DFT results

According to r2SCAN meta-GGA, Sc4AgMg2In [R-3m] has a mean density of states in a window of roughly ±0.2 eV centred on E_F of 0.808 states/eV per atom.
At the DFT (PBEsol) level, IrTiO3 [R3c, No. 161] shows a mean density of states in a window of roughly ±0.2 eV centred on E_F of 0.751 states/eV per atom, a spin polarization near the Fermi level of 35.49 % and a maximum spin magnetic moment on a single atom of 0.421 Bohr magnetons.
According to r2SCAN meta-GGA, Ba2UAu2S5 [C2/m] (remark: doubtful: the cell isn't fully relaxed; without LO-TO splitting) has a highest phonon wavenumber at q = 0 (without LO–TO splitting) of 292 cm^-1.
At the DFT (PBEsol) level, Ag2Cu2Zn [R-3m] shows a cell volume per atom of 14.1 Å³/atom.